DFT results

Compound & Space group & Case & Method & Remark & ⁹¹Zr quadrupole coupling constant C$_{Q}$ [MHz] \\
\hline
monoclinic ZrO2 & P21/c & Ru on Zr's site, charge 0, spin 1, about C1 symmetry, nucleus: Zr with 7 O at 2.05 to 2.26 Å, 3.17 Å from the atom with the most spin & PBEsol on HSE06 geometries & not checked against measurements & -21.9 \\
HfZrO$_{4}$ & #7 & complex formed by hydrogen in an interstitial position and a scandium-for-hafnium substitution, polar orthorhombic phase, Hf and Zr in alternate (001) planes, charge -1, spin 1/2, about C1 symmetry, nucleus: Zr with 7 O at 2.05 to 2.25 Å, 3.54 Å from the atom with the most spin & DD-PBE0 on HSE06 geometries & not checked against measurements; this charge is never the stable one & -21.1 \\